| formula | theory | result |
|---|---|---|
| W(110) deposited on Sn-ended Zr2SnC(0001) | r²SCAN+rVV10 | interfacial work of separation 3.62 J/m^2; work of adhesion W_ad (at most 2γ_metal) 3.62 J/m^2; equilibrium contact angle 94 °; interfacial separation 2.34 Å |
| trigonal MgO2H2(0001)/TiO2(101) [P4_2/mnm] interface | r²SCAN+rVV10 | interfacial work of separation 0.33 J/m^2; shortest interatomic distance across the interface 1.87 Å; interface dipole barrier -0.28 eV |